First-principles data

formula  system  functional  atomic-sphere magnetic moment of the Se at t = 21.75 fs [μB]  atomic-sphere magnetic moment of the Se at t = 52.2 fs [μB]  atomic-sphere magnetic moment of the Se at t = 91.16 fs [μB]  atomic-sphere magnetic moment of the Se at t = 127.16 fs [μB]  atomic-sphere magnetic moment of the Se at t = 175.16 fs [μB]  atomic-sphere magnetic moment of the Se at t = 217.16 fs [μB]
monolayer of WSe2  recoil ejection of Se from the surface, kick 50° from the outward normal at a random open azimuth to the Se atom, which has 3 Se-W bonds to the surface and is outermost, 1.51 nm² cell at 0 K, one trajectory after a recoil of 7.022 eV  r2SCAN molecular dynamics  0.00  0.27  0.65  0.83  1.00  1.07